clean (110) surface of NiAl, MoO2Cl2 adsorbed, 0.92 nm² cell, gas at 10 Pa by transition-state theory on rev-vdW-DF2//r2SCAN+rVV10 (remark: not checked against measurements; a structure isn't fully relaxed) -> log₁₀ of the equilibrium fractional surface coverage of the undissociated molecule at 250 °C, reactions excluded 0.0
(111)-oriented silicon with hydrogen surface termination outside the reaction site, band of the wag of PH2 bonded to Si (one mode per cell) at the reacting site after the step PH3(g) → PH2* + H* (at two neighbouring top atoms (bare Si and bare Si)), 1.2 nm² cell by PBEsol (remark: not checked against measurements; the product may have lower forms; rough, from few k-points) -> total in-plane IR intensity per cell (both components added) 45 km/mol